crystal & symmetry & case & method & result \\
\hline
tetragonal Nb$_{5}$RuGe$_{2}$ & No. 115 & - & MACE-MPA-0 (machine-learned potential) & C$_{44}$ 57.52 GPa; ν$_{H}$ 0.339; polycrystalline longitudinal sound velocity 5.730 km/s; polycrystalline transverse sound velocity 2.831 km/s; Θ$_{D}$ (elastic) 371.6 K \\
tetragonal Fe$_{2}$PtGa$_{3}$ & No. 123 & - & SevenNet-0 (machine-learned potential) & C$_{44}$ 48.09 GPa; ν$_{H}$ 0.363; polycrystalline longitudinal sound velocity 3.852 km/s; polycrystalline transverse sound velocity 1.784 km/s; Θ$_{D}$ (elastic) 251.8 K \\
tetragonal InAl$_{4}$As$_{4}$Sb & No. 119 & - & PET-OMat-S (machine-learned potential) & C$_{44}$ 42.59 GPa; ν$_{H}$ 0.264; empirically estimated Vickers hardness 4.983 GPa; polycrystalline longitudinal sound velocity 4.996 km/s; polycrystalline transverse sound velocity 2.829 km/s; Θ$_{D}$ (elastic) 316.4 K \\
trigonal NaLi$_{2}$AcBi$_{2}$ & No. 164 & - & PET-OMat-S (machine-learned potential) & C$_{44}$ 27.05 GPa; ν$_{H}$ 0.186; polycrystalline longitudinal sound velocity 3.106 km/s; polycrystalline transverse sound velocity 1.928 km/s; Θ$_{D}$ (elastic) 209.2 K \\
rhombohedral BaCu$_{2}$Si & No. 160 & - & MACE-MPA-0 (machine-learned potential) & C$_{44}$ 1.64 GPa; ν$_{H}$ 0.360 \\
rhombohedral Rb$_{2}$KAg$_{3}$Bi$_{2}$ & No. 166 & - & MACE-MPA-0 (machine-learned potential) & C$_{44}$ 4.29 GPa; ν$_{H}$ 0.360; polycrystalline longitudinal sound velocity 2.192 km/s; polycrystalline transverse sound velocity 1.026 km/s; Θ$_{D}$ (elastic) 104.6 K \\
In3PAs2 & I-4m2 & - & SevenNet-0+D3(BJ) (machine-learned potential) & C$_{44}$ 24.77 GPa; ν$_{H}$ 0.329; empirically estimated Vickers hardness 3.288 GPa; polycrystalline longitudinal sound velocity 4.003 km/s; polycrystalline transverse sound velocity 2.022 km/s; Θ$_{D}$ (elastic) 224.2 K \\
trigonal AlScPt$_{2}$Ga$_{2}$ & No. 164 & - & PET-MAD-S 1.6 (machine-learned potential) & C$_{44}$ 14.92 GPa; ν$_{H}$ 0.406; polycrystalline longitudinal sound velocity 3.925 km/s; polycrystalline transverse sound velocity 1.562 km/s; Θ$_{D}$ (elastic) 208.4 K \\
Pt3SSe5 & P31m & - & r²SCAN+D3(BJ) & C$_{44}$ 25.46 GPa \\
tetragonal BaAu$_{5}$Zn & No. 119 & - & MACE-MPA-0 (machine-learned potential) & C$_{44}$ 19.33 GPa; ν$_{H}$ 0.417 \\
rhombohedral Ti$_{4}$Mo$_{3}$ & No. 166 & - & SevenNet-0 (machine-learned potential) & C$_{44}$ 24.06 GPa; ν$_{H}$ 0.425; polycrystalline longitudinal sound velocity 5.466 km/s; polycrystalline transverse sound velocity 1.968 km/s; Θ$_{D}$ (elastic) 263.4 K \\
Ba3CaS4 & P4/mmm & on the lattice of Ba3CaSe4 & PET-OMat-S (machine-learned potential) & C$_{44}$ 20.36 GPa; ν$_{H}$ 0.190; polycrystalline longitudinal sound velocity 3.869 km/s; polycrystalline transverse sound velocity 2.394 km/s; Θ$_{D}$ (elastic) 240.2 K \\